vdW-DF2 run on Mo4S2SeTe5 (P3m1), neutral Mo vacancy (site 1 of 4), 36-atom cell, from the pure elements (remark: doubtful: it includes the strain energy of another functional's geometry) finished: E_form = 2.49 eV
r2SCAN meta-GGA run on Fe1 Pt5 (P-62m, no. 189), Zn replacing Fe (ZnFe), 1-in-6 replacement finished: lattice constant a = 4.791 Å, unit-cell edge length c = 4.526 Å, ⟨d⟩ from the doped site to its 12 NNs = 2.779 Å, relative variation of the volume per atom = 0.120 %
r2SCAN+D3(BJ) run on Ag2 Ge1 S2 Te1 (010) (Imm2, no. 44), t_film = 17.8 Å finished: ionization potential (IP) = 5.15 eV
r2SCAN-L run on Ca2Zn7Al (P-4m2), neutral Ca interstitial, 30-atom cell finished: density of states N(E) averaged over approximately E_F ± 0.4 eV = 0.416 states/eV per atom
DFT-LDA run on Mg2ZrAgAuGa2 (P2/m) (remark: doubtful: it includes the strain energy of another functional's geometry) finished: ΔH_f = -0.40 eV/atom
r2SCAN+SOC run on Cu1 Rb1 Te3 (001) (C2/c, no. 15), t_film = 15.4 Å finished: γ_surf = 0.24 J m⁻²
r2SCAN meta-GGA run on Mn1 S4 Se2 Ta2 (P3m1, no. 156), Zr replacing Ta (ZrTa) (site 1 of 2), 1-in-8 replacement (remark: not the ground state) finished: density of states N(E) averaged over approximately E_F ± 0.4 eV = 0.412 states/eV per atom, spin polarization P close to the Fermi level = 15.46 %, total spin magnetic moment of the cell = 15.15 Bohr magnetons, maximum site-projected spin moment = 3.382 Bohr magnetons
GGA-PBEsol run on LiYCu2P2 (P-3m1), (10-10) surface, 3.4 Å film finished: density of states N(E) averaged over approximately E_F ± 0.2 eV = 0.348 states/eV per atom
r2SCAN meta-GGA run on Ba2WO5 (Pnma), Au substituting for W, 1 in 4 (remark: doubtful) finished: energy of substitution = 11.63 eV
GGA-PBEsol run on ordered Mg0.5Hg0.5S (010) (Pna21, no. 33), t_film = 4.1 Å finished: E_vac − E_CBM = 3.85 eV
r2SCAN meta-GGA run on Sc2RuNi (P4/mmm) finished: calculated energy gap = 0.00 eV
GGA-PBEsol run on N3 Nb1 Zr3 (001) (Cmcm, no. 63), t_film = 6.9 Å finished: workfunction = 2.99 eV
HSE06 hybrid DFT run on Ga2 In1 P3 (100) (C2, no. 5), t_film = 17.7 Å finished: calculated min. direct gap = 1.852 eV
HSE06 hybrid DFT run on Mg1 N2 Ti1 (R-3m, no. 166) (remark: doubtful: it includes the strain energy of another functional's geometry) finished: ΔH_f = -1.46 eV/atom
mBEEF run on Cu1 Sb5 Ti10 (C2, no. 5), neutral vacancy on the Sb sublattice (VSb) (next to 10 Ti), periodic cell with 32 atoms finished: density of states N(E) averaged over approximately E_F ± 0.4 eV = 0.941 states/eV per atom
GGA-PBEsol run on Co1 V1 (Pm-3m, no. 221), Fe replacing Co (Fe_Co), 1-in-16 replacement finished: energy of substitution = -0.17 eV
HSE06 hybrid DFT run on In1 P1 Sr1 (P3m1, no. 156), neutral vacancy on the In sublattice (VIn), 27-atom cell, chemical potentials of the pure elements (remark: doubtful: it includes the strain energy of another functional's geometry) finished: E_form = 1.74 eV
TM run on Al2 Ir1 Sc1 (001) (Cmcm, no. 63), t_film = 7.0 Å finished: density of states N(E) averaged over approximately E_F ± 0.2 eV = 0.465 states/eV per atom
HSE06 hybrid DFT run on Al9 Co1 Mo1 Ru1 (P1, no. 1), neutral Mo antisite on the Al site (MoAl) (site 3 of 5), periodic cell with 36 atoms finished: density of states N(E) averaged over approximately E_F ± 0.4 eV = 0.212 states/eV per atom, spin polarization P close to the Fermi level = -5.87 %, total spin magnetic moment of the cell = 4.624 Bohr magnetons, maximum site-projected spin moment = 1.680 Bohr magnetons
r2SCAN+rVV10 run on Co1 Pd8 (I4/mmm, no. 139), neutral vacancy on the Pd sublattice (VPd) (next to 1 Co and 11 Pd), periodic cell with 27 atoms finished: density of states N(E) averaged over approximately E_F ± 0.4 eV = 1.069 states/eV per atom, spin polarization P close to the Fermi level = -29.61 %, maximum site-projected spin moment = 2.392 Bohr magnetons
optB86b-vdW run on Bi2 S2 Te1 (R-3m, no. 166), two-dimensional crystal, 3-layer stack finished: calculated min. direct gap = 1.278 eV
GGA-PBEsol run on ordered Ta0.8Nb0.2W (P4/mmm, no. 123) finished: volume per atom = 16.5 A^3/atom
r2SCAN meta-GGA run on Co2 Cu3 Ti3 (P-62m, no. 189), Au replacing Cu (AuCu), 1-in-9 replacement finished: energy of substitution = -0.74 eV
HSE06 hybrid DFT run on Fe4 Si4 Y3 (I-43m, no. 217), neutral vacancy on the Y sublattice (VY), 33-atom cell, chemical potentials of the pure elements (remark: doubtful: it includes the strain energy of another functional's geometry) finished: E_form = 4.06 eV
SevenNet-l3i5+D3(BJ) (machine-learned potential) run on PdAg2F5 (C2/c) (remark: without LO-TO splitting) finished: ω_max(Γ) = 443 cm^-1
DFT-LDA run on Fe1 Rh2 S4 (I41/amd, no. 141), neutral C interstitial (C_i), periodic cell with 28 atoms finished: density of states N(E) averaged over approximately E_F ± 0.4 eV = 0.565 states/eV per atom
r2SCAN+SOC run on Al1 Ga1 N4 Sc2 (010) (C2/m, no. 12), t_film = 7.7 Å finished: E_vac − E_CBM = 2.71 eV
HSE06 hybrid DFT run on Cd4 Hg1 Se2 Te3 (010) (R3m, no. 160), t_film = 6.7 Å finished: ionization potential (IP) = 5.78 eV
GGA-PBEsol run on Fe1 Ir3 (P4/mmm, no. 123), Sb replacing Ir (SbIr) (site 2 of 2), 1-in-24 replacement finished: energy of substitution = 0.78 eV
HSE06 hybrid DFT run on chromyl fluoride (P21/c, no. 14), S replacing O (SO) (site 1 of 2), 1-in-16 replacement (remark: doubtful: it includes the strain energy of another functional's geometry) finished: energy of substitution = 2.01 eV
HSE06 hybrid DFT run on Ag2 Al7 Ca3 (R-3m, no. 166), neutral vacancy on the Ca sublattice (VCa) (20-fold site), 48-atom cell, chemical potentials of the pure elements (remark: doubtful: it includes the strain energy of another functional's geometry) finished: E_form = 2.88 eV
GGA-PBEsol run on Co2PdNi5 (R3m), (11-20) surface, 3.8 Å film finished: density of states N(E) averaged over approximately E_F ± 0.2 eV = 1.572 states/eV per atom, spin polarization P close to the Fermi level = -71.13 %, maximum site-projected spin moment = 1.975 Bohr magnetons